First-principles data

La2Ni4Ga5 (Fmmm) by r2SCAN meta-GGA => states at the Fermi level per eV per atom of its element (La 5d) 0.47, states at the Fermi level per eV per atom of its element (La 4f) 0.070, states at the Fermi level per eV per atom of its element (Ni 3d) 0.42, states at the Fermi level per eV per atom of its element (Ga 4s) 0.026, states at the Fermi level per eV per atom of its element (Ga 4p) 0.30
Rh5B4 (P6_3/mmc) by r2SCAN meta-GGA => states at the Fermi level per eV per atom of its element (Rh 4d) 0.69, states at the Fermi level per eV per atom of its element (B 2p) 0.070